| formula | symmetry | method | result |
|---|---|---|---|
| Bi₂GaAu₂ | C2/m | r²SCAN | reflectance at 450 nm 72 %; reflectance at 550 nm 71 %; reflectance at 633 nm 72 %; reflectance at 650 nm 72 % |
| ScFePt2 | P4/mmm | r²SCAN | mean net atomic charge of Sc from Bader analysis 1.66 e; mean net atomic charge of Fe from Bader analysis 0.51 e; mean net atomic charge of Pt from Bader analysis -1.08 e |
| AlGaAuZr | Pmmm | r²SCAN | atomic volume 17.4 Å^3/atom |
| RuCu₅Br₁₂ | C2/m | r2SCAN+U+rVV10 | electric field gradient (EFG) Vzz at ruthenium nuclei 9.54 ×10²¹ V/m²; Ru-site field-gradient asymmetry parameter 0.74; absolute value of the nuclear quadrupole coupling constant of ruthenium 106 MHz; highest ν_NQR(Ru) 29.3 MHz |
| U₃CdNa₄N₈ | R3̄m | r2SCAN shifted to the HSE06 gap | n⊥c (λ = 589 nm) 3.01; refractive index n in the crystallographic c direction at λ = 589 nm 2.31 |
| NiGeSe₃ | C2/m | r2SCAN+rVV10 | K/μ 1.80; longitudinal sound velocity vL 3.04 km s⁻¹; shear-wave speed cs 1.72 km s⁻¹; average elastic wave velocity vm 1.91 km s⁻¹; θD 199 K; minimum lattice thermal conductivity 0.44 W/m·K |
| ZnYCsSe₃ | Cmcm | r2SCAN+rVV10 shifted to the HSE06 gap | direct optical absorption onset E_onset at 1 μm⁻¹ 3.20 eV; calculated absorption onset relative to the band gap 0.15 eV; direct optical absorption onset E_onset at 10 μm⁻¹ 3.75 eV; direct absorption coefficient at 589 nm 0.00 per μm; photovoltaic efficiency limit of a 0.5 μm film from direct optical transitions 2.6 % |
| LaRuGe2Si | I4mm | r²SCAN | ωp 4.24 eV; root-mean-square Fermi velocity 6.00 ×10⁵ m/s; bulk resistivity × electron mean free path 17.5 ×10⁻¹⁶ Ω m²; min. plasma freq. 3.75 eV; largest principal plasma frequency 5.07 eV; ρ0λ along the best axis 12.4 ×10⁻¹⁶ Ω m² |